Simulation summary

Hf₄GaO₈ (space group F4̄3m) by SevenNet-0 (machine-learned potential) (remark: without LO-TO splitting) → highest zone-center phonon frequency 478 cm⁻¹
Mn₇Pt (space group P4/mmm) by SevenNet-0 (machine-learned potential) (remark: not the ground state; without LO-TO splitting) → highest zone-center phonon frequency 313 cm⁻¹
In₂Al₃AsP₄ (space group R3m) by DFT (PBEsol) (remark: without LO-TO splitting) → highest zone-center phonon frequency 444 cm⁻¹
RbNaBa₂P₂ (space group P4̄m2) by PET-OMat-S (machine-learned potential) (remark: without LO-TO splitting) → highest zone-center phonon frequency 213 cm⁻¹
AgRuNi₂C (space group P4/mmm) by DFT (PBEsol) (remark: without LO-TO splitting) → highest zone-center phonon frequency 520 cm⁻¹
Cu₅Co₆Ga (space group Cmmm) by DFT (PBEsol) (remark: without LO-TO splitting) → highest zone-center phonon frequency 282 cm⁻¹
CsIO₃ (space group R3m), ε_biax = -2.4% in the (0001) plane, all other strains zero by DFT (PBEsol) (remark: without LO-TO splitting) → highest zone-center phonon frequency 694 cm⁻¹
C₇H₇N₅O₂S (space group P1̄), under 3 GPa by rVV10 (remark: without LO-TO splitting) → highest zone-center phonon frequency 3460 cm⁻¹
MgSn₂PbTe₄ (space group P2/m) by BEEF-vdW (remark: without LO-TO splitting) → highest zone-center phonon frequency 143 cm⁻¹
Bi₄Sb₂S₉ (space group Cm) by PET-OMat-S+D3(BJ) (machine-learned potential) (remark: without LO-TO splitting) → highest zone-center phonon frequency 274 cm⁻¹
V₇Ru (space group Im3̄m) by hybrid DFT (HSE06) (remark: without LO-TO splitting) → highest zone-center phonon frequency 295 cm⁻¹
ZrAuSn (space group P6₃/mmc) by PET-OMAD-S (machine-learned potential) (remark: without LO-TO splitting) → highest zone-center phonon frequency 188 cm⁻¹
Hf2GeAs3 (space group P-4m2) by PET-MAD-S 1.6 (machine-learned potential) (remark: without LO-TO splitting) → highest zone-center phonon frequency 179 cm⁻¹
Na₂HfF₆ (space group Immm) by SevenNet-l3i5 (machine-learned potential) (remark: without LO-TO splitting) → highest zone-center phonon frequency 521 cm⁻¹
Sn3Bi2Se3Te3 (space group C2/m) by MACE-MPA-0 (machine-learned potential) (remark: without LO-TO splitting) → highest zone-center phonon frequency 123 cm⁻¹
Ti₈Re (space group I4/mmm) by DFT (PBEsol) (remark: without LO-TO splitting) → highest zone-center phonon frequency 269 cm⁻¹
MgHgSeTe (space group Pmm2) by DFT (PBEsol) (remark: without LO-TO splitting) → highest zone-center phonon frequency 272 cm⁻¹
CaIn2SnO6 (space group R-3) by SevenNet-0 (machine-learned potential) (remark: without LO-TO splitting) → highest zone-center phonon frequency 544 cm⁻¹
LaAu₂GeSb (space group P4/nmm) by DFT (PBEsol) (remark: without LO-TO splitting) → highest zone-center phonon frequency 198 cm⁻¹
Li2MnCl4 (space group I-4) by DFT (PBEsol) (remark: without LO-TO splitting) → highest zone-center phonon frequency 390 cm⁻¹
Ca₃Mg₆Sb₂NAs₃ (space group P31m) by PET-MAD-S 1.6 (machine-learned potential) (remark: without LO-TO splitting) → highest zone-center phonon frequency 569 cm⁻¹
Mg₇MnO₈ (space group P4/mmm) by rigid-ion Morse (force field) (remark: without LO-TO splitting) → highest zone-center phonon frequency 668 cm⁻¹
Mn₃Si₂ (space group R3̄m) by DFT (PBEsol) (remark: without LO-TO splitting) → highest zone-center phonon frequency 472 cm⁻¹
Li₃Y₃AgCuZn (space group P6̄) by PET-OMat-S (machine-learned potential) (remark: without LO-TO splitting) → highest zone-center phonon frequency 349 cm⁻¹
Y₂SSe₂ (space group R3m) by SevenNet-l3i5+D3(BJ) (machine-learned potential) (remark: without LO-TO splitting) → highest zone-center phonon frequency 267 cm⁻¹
Sr₂RuS₄ (space group I4/mmm) by MACE-MPA-0 (machine-learned potential) (remark: without LO-TO splitting) → highest zone-center phonon frequency 289 cm⁻¹
Na2SO3 (space group P21/c) by SevenNet-0 (machine-learned potential) (remark: without LO-TO splitting) → highest zone-center phonon frequency 933 cm⁻¹
NdY₂O₄Cl (space group P4/mmm) by MACE-MPA-0 (machine-learned potential) (remark: without LO-TO splitting) → highest zone-center phonon frequency 527 cm⁻¹
KRhCl6 (space group R-3) by DFT (PBEsol) (remark: without LO-TO splitting) → highest zone-center phonon frequency 337 cm⁻¹
BeHg3STe3 (space group R3m) by SevenNet-0 (machine-learned potential) (remark: without LO-TO splitting) → highest zone-center phonon frequency 440 cm⁻¹
In4Al3P5Bi2 (space group R3m) by PET-MAD-S 1.6 (machine-learned potential) (remark: without LO-TO splitting) → highest zone-center phonon frequency 322 cm⁻¹
MnFe₄Pt₄Ni (space group P4mm) by PET-OMat-S (machine-learned potential) (remark: without LO-TO splitting) → highest zone-center phonon frequency 255 cm⁻¹